Simulation summary

Formula & Space group & Case & Theory & Remark & Surface energy σ [J m-2] & expt. \\
\hline
MgCuAs & P6$_3$mc & (10-10) surface plane, 14.2 Å thin film & vdW-DF & doubtful: it includes the strain energy of another functional's geometry & 0.94 & - \\
CoNiCu$_3$Al$_5$ & P4mm & (110) surface plane, 4.1 Å thin film & GGA-PBEsol & - & 1.56 & - \\
SrLa5In4 & P4/mmm & (110) surface, 11.0 Å film & r2SCAN+D3(BJ)-ATM+SOC & doubtful: it includes the strain energy of another functional's geometry & 0.82 & - \\
InBr2 & Pnna & (001) surface, 15.5 Å film & HSE06 hybrid DFT & - & 0.02 & - \\
Ba$_2$MgAs$_2$ & Cmc2$_1$ & (100) surface plane, 6.8 Å thin film & SCAN+rVV10 & doubtful: it includes the strain energy of another functional's geometry & 0.95 & - \\
PuOsB$_4$ & Cmmm & (010) surface plane, 14.1 Å thin film & CHGNet 0.3.0 (machine-learned potential) & not the ground state & 1.30 & - \\
Cd3S2Te & P63mc & (10-10) surface, 7.4 Å film & GGA-PBEsol & - & 0.26 & - \\
TiMnFeAl & F-43m & (110) surface plane, 4.1 Å thin film & GGA-PBEsol & doubtful & 2.33 & - \\
PtPd$_2$Cu & Cmcm & (010) surface plane, 7.7 Å thin film & HSE12s & doubtful: it includes the strain energy of another functional's geometry & 1.48 & - \\
TbZn$_3$ & Pnma & (001) surface plane, 4.9 Å thin film & SevenNet-l3i5 (machine-learned potential) & - & 0.66 & - \\
SrZn$_2$Al$_2$ & I4/mmm & (100) surface plane, 8.4 Å thin film & r2SCAN meta-GGA & - & 1.05 & - \\
TiAgZnIn & P4mm & (110) surface, 6.3 Å film & HSEsol & doubtful: it includes the strain energy of another functional's geometry & 1.41 & - \\
Fr$_2$MgF$_4$ & I4/mmm & (100) surface plane, 4.2 Å thin film & PET-MAD-S 1.6 (machine-learned potential) & - & 0.34 & - \\
Cr$_3$Fe & R-3m & (0001) surface plane, 4.8 Å thin film & MACE-MPA-0 (machine-learned potential) & - & 3.06 & - \\
ScIrCoIn & F-43m & (110) surface, 8.9 Å film & DFT-LDA & doubtful: it includes the strain energy of another functional's geometry & 1.84 & - \\
BaSr$_3$Zn$_2$ & C2/m & (110) surface plane, 12.8 Å thin film & r2SCAN meta-GGA & - & 0.53 & - \\
brookite TiO$_2$ & - & (010) surface plane, 13.8 Å thin film & Buckingham (force field) & - & 2.17 & TiO2 (brookite, Pbca): mean surface energy 1 J/m² (calorimetry) \\
Zn$_2$NBr & Pna2$_1$ & (100) surface plane, 9.3 Å thin film & HSE06 hybrid DFT & doubtful: it includes the strain energy of another functional's geometry & 0.64 & - \\
Fe$_2$Ir$_3$Zn & P4/mmm & (110) surface plane, 7.6 Å thin film & PET-OMat-S (machine-learned potential) & - & 2.38 & - \\
Zr$_6$B$_2$CS$_3$ & C2/m & (100) surface plane, 7.5 Å thin film & GGA-PBEsol & - & 1.33 & - \\
Sr$_2$MgAg & P4/mmm & (110) surface plane, 8.3 Å thin film & r2SCAN meta-GGA & - & 0.50 & - \\
CuCoS2 & R-3m & (11-20) surface, 14.9 Å film & HISS & doubtful: it includes the strain energy of another functional's geometry & 0.96 & - \\
Ru$_7$Co & P-6m2 & (11-20) surface plane, 6.7 Å thin film & N12 & doubtful: it includes the strain energy of another functional's geometry & 3.54 & - \\
TaZn$_3$ & P6$_3$/mmc & (0001) surface plane, 20.0 Å thin film & r2SCAN+SOC & - & 1.91 & - \\
scheelite-type SrZnF$_4$ & - & (001) surface plane, 5.8 Å thin film & HSE06 hybrid DFT & - & 0.43 & - \\
Cr3Rh4 & I4/mmm & (100) surface, 3.9 Å film & PET-OMat-S (machine-learned potential) & - & 2.42 & - \\
Au$_2$Ag$_3$Zn$_6$ & C2/m & (100) surface plane, 12.5 Å thin film & GGA-PBEsol & - & 0.87 & - \\
C40 TiSi$_2$ & - & (0001) surface plane, 8.7 Å thin film & r2SCAN meta-GGA & - & 1.89 & - \\
MnRh$_2$Al$_3$ & P4/mmm & (101) surface plane, 11.2 Å thin film & HSEsol & doubtful: it includes the strain energy of another functional's geometry & 2.42 & - \\
La4SbSe2S & Imma & (110) surface, 9.1 Å film & HSE06 hybrid DFT & doubtful: it includes the strain energy of another functional's geometry & 0.47 & - \\
Cu$_3$InSe$_4$ & I-42m & (100) surface plane, 11.2 Å thin film & HISS & doubtful: it includes the strain energy of another functional's geometry & 0.68 & - \\
FeCoPt2 & I4/mmm & (100) surface, 9.4 Å film & SevenNet-l3i5 (machine-learned potential) & - & 2.12 & - \\